The N interstitial in monoclinic Ga$_2$O$_3$ (overall spin moment 2 μB when the defect charge is +1, 1 μB when it is 0, metastable arrangement when it is +1) was studied in HSE (remark: the host also self-traps holes; such energies were too low in their lab check), where its vertical emission energy if radiative (hole capture at charge 0) equals 0.79 eV and its vertical photoionization energy (hole release from charge +1) equals 3.65 eV.
S at the O position in m-HfO$_2$ (O site with 3 Hf ligands, mean bond length 2.08 Å, net spin moment 0 μB when the charge is 0 and 1 μB when it is -1) was studied in r²SCAN (remark: one charge would lose its carrier to a band; the host also self-traps holes; such energies were too low in their lab check), where its vertical emission energy if radiative (hole capture at charge -1) equals 4.21 eV.